Computed values

Within LAK on r2SCAN geometries, an In atom (neighbours O at 2.06, 2.14, 2.15, 2.18, 2.27 and 2.43 Å; nearest metal Zn at 3.11 Å; 4.31 Å from the defect) at an O vacancy (charge +1; the missing O was bonded to 3 Ga; nearest metals Ga at 1.7 Å, Ga at 2.7 Å, Ga at 3.2 Å, Zn at 3.3 Å and Zn at 3.4 Å) in amorphous oxide with a metal composition of In:Ga:Zn = 1:2:1 (remark: not checked against measurements; a learned potential made the glass; the isotropic part lacks core polarization; this form is never the stable one in HSE06) is found to have an isotropic hyperfine parameter a for In-115 of 60.4 MHz, a principal value of A(¹¹⁵In) with the smallest magnitude of 59.6 MHz, a ¹¹⁵In hyperfine interaction along the principal axis of second-strongest coupling of 60.3 MHz and a strongest principal hyperfine coupling to the indium-115 nucleus of 61.2 MHz.
the gas-phase dissociation BH2(vinyl) → BH(vinyl) + H was studied in ωB97M-V//ωB97X-D3(BJ) (remark: not checked against measurements), where its bond dissociation energy at 0 K equals 4.36 eV.